First-principles data

Formula  System  Theory  Remark  Vertical trap level ET − EV(a-InGa3Zn2O8) for charge -1 → -2 [eV]  Structural relaxation energy after vertical charging, q = -1 to q = -2 [eV]  ΔQ (-1/-2) [amu^½ Å]
interstitial O near the interface of amorphous HfO2 on amorphous InGa3Zn2O8  6.3 Å into the amorphous InGa3Zn2O8 from interface 1, bonded to 1 Ga + 1 O at charge +1, bonded to 1 Ga + 1 In + 2 Zn at charge -2  HSE06  one site in one model; a metastable level; includes a wider rearrangement of the stack; the defect moves or rebonds away from this site; not converged with the cell's size; its depth differs with its charge; this method missed its lab check; includes rebonding  3.18  1.77  12.6